Calculated properties

Al$_{2}$GaPSb$_{2}$ [P3m1, trigonal] was studied in r²SCAN, where its lattice constant a equals 4.207 Å and its lattice constant c equals 10.31 Å.